DFT results

3C-SiC (space group F-43m), -1% uniaxial strain along [001] / MEAM (force field) / lowest q = 0 optical phonon frequency ν_opt (minus sign if imaginary) 1142 cm^-1
CoAgAl2 intermetallic (space group P4/mmm), -3.6% (001) biaxial strain, out-of-plane dimension fixed / PBEsol / lowest q = 0 optical phonon frequency ν_opt (minus sign if imaginary) 107.3 cm^-1
cadmium cobalt fluoride CdCoF4 (space group Cmmm) / PBEsol / lowest q = 0 optical phonon frequency ν_opt (minus sign if imaginary) 36.20 cm^-1
spinel CdCr2S4 (space group Fd-3m), +1% biaxial strain in the (001) plane, other dimensions held / PBE / lowest q = 0 optical phonon frequency ν_opt (minus sign if imaginary) 89.44 cm^-1
GePt3Si3Ti (space group Pm) / MACE-MPA-0 (machine-learned potential) / lowest q = 0 optical phonon frequency ν_opt (minus sign if imaginary) 63.89 cm^-1
SiO2 (space group P6322), at 8 GPa / non-SCC DFTB (tight binding) / lowest q = 0 optical phonon frequency ν_opt (minus sign if imaginary) -70.26 cm^-1
wurtzite zinc monoxide (space group P6_3mc), under uniaxial strain of +2% in the [0001] direction / PBE / lowest q = 0 optical phonon frequency ν_opt (minus sign if imaginary) 93.07 cm^-1
vanadium titanium silicide VTiSi2 (space group Pmmm) / MACE-MPA-0 (machine-learned potential) / lowest q = 0 optical phonon frequency ν_opt (minus sign if imaginary) 115.3 cm^-1
ordered AlP0.75As0.25 (space group Amm2), lattice fixed to that of Al4P3Sb / GFN1-xTB (tight binding) / lowest q = 0 optical phonon frequency ν_opt (minus sign if imaginary) 71.76 cm^-1
ordered CsCl0.5Br0.5 (space group P4/mmm), +3% biaxial strain parallel to (001) / PBEsol / lowest q = 0 optical phonon frequency ν_opt (minus sign if imaginary) 29.15 cm^-1 / mean clamped-ion dielectric constant 2.991 / static refractive index n(0) averaged over directions 1.730 / birefringence n∥ − n⊥ relative to the optic axis -0.004
Ta2B (ditantalum boride) (space group P-3m1) / PBEsol / lowest q = 0 optical phonon frequency ν_opt (minus sign if imaginary) 127.6 cm^-1
HfS3SeZr (space group P3m1), +1.2% biaxial strain parallel to (0001) / MACE-MPA-0+D3(BJ) (machine-learned potential) / lowest q = 0 optical phonon frequency ν_opt (minus sign if imaginary) 22.45 cm^-1
Al2Hf2O7 (space group C2/m) / MACE-MPA-0 (machine-learned potential) / lowest q = 0 optical phonon frequency ν_opt (minus sign if imaginary) -43.19 cm^-1
magnesium niobium carbide MgNbC2 (space group P4/mmm) / MACE-MPA-0 (machine-learned potential) / lowest q = 0 optical phonon frequency ν_opt (minus sign if imaginary) -192.3 cm^-1
MoS2Se2W (space group P3m1), +2% (0001) biaxial strain, out-of-plane dimension fixed / r2SCAN+rVV10 / lowest q = 0 optical phonon frequency ν_opt (minus sign if imaginary) 14.78 cm^-1
sphalerite (zinc monosulfide), -1% biaxial strain parallel to (001) / CHGNet 0.3.0 (machine-learned potential) / lowest q = 0 optical phonon frequency ν_opt (minus sign if imaginary) 234.1 cm^-1